* GaIn5As3Sb3 (P3m1), neutral In self-interstitial (In_i), supercell of 36 atoms: HSE06 computed HOMO-LUMO gap 0.000 eV
* AlB2-type molybdenum diboride, Lu substituting for Mo (Lu_Mo), Lu doping level: 12.5%: r²SCAN+SOC mean density of states in a window of roughly ±0.4 eV centred on EF 0.422 states/eV per atom
* Ag2PdF5 (P-1), neutral missing Ag atom (v_Ag), supercell of 32 atoms: PBEsol computed HOMO-LUMO gap 0.000 eV
* WCo (P63/mmc), (10-10) surface, 4.1 Å film: HSE06 (remark: doubtful: it includes the strain energy of another functional's geometry) specific surface energy 3.46 J/m²
* MgCd2O3 (Cmc21), Zn substituting for Cd, 1 in 12: PBEsol cell length a 10.43 Å, cell parameter along the b axis 6.017 Å, lattice parameter c 5.453 Å, average distance from the impurity site to the 4 nearest atoms 2.000 Å, ΔV_atom/V_atom -1.662 %
* RhTeBr (C2/m), two-dimensional (2D) nanosheet, 3-layer-thick film: HSE06+D3 computed direct gap Eg,dir 1.749 eV
* Zn2Co5Mn (100) surface (I4/mmm), 8.0 Å slab: r2SCAN specific surface energy 1.98 J/m²
* TaCoBaO5 (010) surface (C2/c), 9.5 Å slab: r2SCAN specific surface energy 1.44 J/m²
* Y3N2 (R-3m), neutral C interstitial defect (C_i), N-rich environment, 35 atoms per supercell: r²SCAN+SOC formation energy E_f -1.01 eV
* Ga3Co2Ti3 (10-10) surface (P-62m), 11.4 Å slab: LDA (remark: doubtful: it includes the strain energy of another functional's geometry) specific surface energy 2.64 J/m²
* Al3AsSb2 (I-4m2): HSE06 ΔEf -0.37 eV per atom
* ScHfGe2Sb2 (Imma): r2SCAN mass per unit volume 8.078 g/cm^3, avg. NN distance rNN 2.829 Å, cell length a 5.371 Å, cell parameter along the b axis 5.373 Å, lattice parameter c 17.44 Å, mean nearest-neighbour (NN) distance of hafnium for a coordination number of 9 2.947 Å